DFT results

formula & symmetry & case & theory & V/N [Å³/atom] \\
\hline
CsKLi$_2$Te$_2$ & No. 99 & - & PET-OMat-S (machine-learned potential) & 34.0 \\
TiIr$_2$Au & No. 123 & - & PET-OMAD-S (machine-learned potential) & 14.7 \\
CoNiB$_2$ & No. 31 & - & vdW-DF2 & 8.5 \\
NiCu$_2$Sn$_2$ & No. 187 & - & GGA-PBEsol & 16.0 \\
BaIn$_2$ & No. 74 & biaxial ε$_∥$ = -0.75%, (001) plane & r²SCAN & 32.3 \\
InAl4P5 & Cm & - & SevenNet-l3i5 (machine-learned potential) & 21.8 \\
LaLiSTe & No. 166 & - & HSE12s & 27.7 \\
TiPd$_2$Cu & No. 139 & - & r²SCAN & 14.1 \\